Simulation summary

HSE06 run on HgSbAs in P3m1, trigonal, (11-20) surface plane, 9.9 Å film (remark: doubtful: it includes the strain energy of another functional's geometry) finished: γ_surf = 0.09 J/m^2
rev-vdW-DF2 run on PtPdNi2Ge4 in Pm, monoclinic, platinum-site zinc, 1 in 4 finished: electronic DOS in a window of about ±0.4 eV centered on the Fermi energy = 0.346 states/eV per atom
N12 run on YAgS2 in P2/m, monoclinic, (1 0 0) surface plane, 6.5 Å film finished: E_vac − E_VBM = 4.82 eV
EAM (force field) run on Pt3Au2Cu2 in P-1, triclinic finished: average volume per atom = 14.3 Å3/atom
PBEsol run on MgZr, film with its surfaces parallel to the (001) planes, about 10 Å thick ({100} on the underlying cubic axes), with Zn for the outermost Mg finished: WF = 3.87 eV
PBEsol run on Co2GaGe in Fm-3m, cubic finished: lowest zone-center optical phonon frequency (negative if imaginary) = 189.3 1/cm
r2SCAN run on MgNi4As2 in P42/mnm, tetragonal, neutral nickel on the magnesium site, 28-atom cell finished: average outward relaxation of the first-neighbor shell around the defect = -0.020 Å, largest displacement magnitude among host-lattice atoms = 0.396 Å
r2SCAN run on LaZn2As2, film with its surfaces parallel to the (10-11) planes, about 10 Å thick (on the ordered crystal's own axes), with Mg for the outermost Zn finished: electronic DOS in a window of about ±0.2 eV centered on the Fermi energy = 0.377 states/eV per atom
HSE06 run on MgWRh6 in P4/mmm, V substituting for W, 1 in 4 finished: substitutional energy = -0.13 eV
LDA run on LiPrGe in P-62m, hexagonal finished: net magnetic moment μ = 0.67 μB per atom
r2SCAN run on Pd6AuZn in P4/mmm, neutral Pd-on-Au antisite, 32-atom cell finished: average outward relaxation of the first-neighbor shell around the defect = -0.017 Å, largest displacement magnitude among host-lattice atoms = 0.023 Å
PBEsol+D3(BJ) run on CsLiCl2 in P4/nmm, tetragonal, chlorine-site selenium (6-fold site), 1 in 16 finished: M_tot per cell = 1 μ_B, maximum site-projected spin moment = 0.881 μ_B
HSE06 run on MgB2S4 in I4/m, tetragonal, neutral boron vacancy defect, 56-atom cell finished: calculated largest gap near E_F = 3.285 eV, calculated highest occupied to lowest unoccupied eigenvalue gap = 0.000 eV
r2SCAN run on TiVO4, (010) film, about 8 Å thick ({100} on the underlying tetragonal axes), with Se for the outermost O finished: E_vac − E_VBM = 5.22 eV
MACE-MPA-0 (machine-learned potential) run on Cd5S4Se in R-3m, rhombohedral finished: formation enthalpy = -0.50 eV/atom
r2SCAN run on Al2GeSe in I-42d, (110) surface, 10.1 Å film finished: E_vac − E_VBM = 5.21 eV
PBEsol run on Ga2Te5 in I4/m, tetragonal, gallium-site vanadium, 1 in 8 finished: M_tot per cell = 2 μ_B, maximum site-projected spin moment = 1.910 μ_B
r2SCAN run on MgLaPd2Ge2 in P-3m1, trigonal finished: a = 4.351 Å, unit-cell parameter c = 7.125 Å, theoretical density = 7.410 g/cm3, mean nearest-neighbour distance = 2.696 Å, min. internuclear distance = 2.560 Å
r2SCAN run on La2FeZnC in P4/mmm, tetragonal finished: formation enthalpy = -0.15 eV/atom
HSE06 run on Ra2TlTaO6 in Fm-3m, (110) surface, 12.0 Å film finished: E_vac − E_CBM = 4.42 eV
HSE06 run on Mg2FeGa3 in Cmcm, orthorhombic, (1 1 0) surface plane, 9.0 Å film (remark: doubtful: the result may have an error that comes from the set-up or the analysis) finished: maximum site-projected spin moment = 2.923 μ_B
r2SCAN run on MgCoNi2N in P4/mmm finished: electronic DOS in a window of about ±0.4 eV centered on the Fermi energy = 0.450 states/eV per atom, spin polarization P close to the Fermi level = -31.21 %, VRH shear modulus G = 88.07 GPa, Hill Young's modulus E_H = 227.8 GPa, elastic modulus C11 = 323.8 GPa, elastic modulus C12 = 108.8 GPa
PET-OMAD-S (machine-learned potential) run on SnS2 in R-3m, rhombohedral, tin-site germanium (site 1 of 2), 1 in 12 (remark: doubtful: it includes the strain energy of another functional's geometry) finished: substitutional energy = 0.67 eV
PBEsol run on Hf5Co4Zn in P4/mmm, tetragonal, (1 1 0) surface plane, 6.7 Å film finished: γ_surf = 1.87 J/m^2